When MoCs2F5 (P4/mmm) (ε_biax = -0.75% in the (001) plane) is calculated with PBEsol+DMFT (remark: not the ground state), the long-time d-shell moment in the paramagnet (maximum over sites) is 2.852 Bohr magnetons and the largest instantaneous d-shell moment m_inst is 2.949 Bohr magnetons.